DFT results

PBE0 predicts that aluminum gallium antimonide (AlGaSb₂) (P4̄m2) (remark: doubtful: it includes the strain energy of another functional's geometry) has an excess enthalpy over a mechanical mixture of F4̄3m GaSb and F4̄3m AlSb of 2.096 meV atom⁻¹.